First-principles data

crystal & symmetry & case & functional & defect formation energy [eV] \\
\hline
Ti4C3N & Pm-3m & neutral Ti vacancy (next to 6 C), 32-atom cell, from the pure elements & PET-OMAD-S (machine-learned potential) & 8.19 \\
AgTlRhF6 & #149 & neutral thallium self-interstitial, 27-atom cell, μi = μi(pure element) & r²SCAN & -2.33 \\